Calculated properties

Compound	Space group	Functional	Bulk modulus K [GPa]
orthorhombic Ir6LiMn	Pmmm, orthorhombic	r²SCAN	275
MnCu2	I4/mmm	r²SCAN	136
CuB3SeS3	C2/m	r²SCAN	74
orthorhombic Hg2In6P7S2Zn	Imm2, orthorhombic	r2SCAN+rVV10	67
rhombohedral As2Ca9MnO16	R-3m, rhombohedral	r2SCAN+U+rVV10	108
monoclinic B2O4V	Cc, monoclinic	r2SCAN+U	168
NiO2	Pnnm	r²SCAN	241
cubic B6Mn4O13	I-43m, cubic	r2SCAN+U	183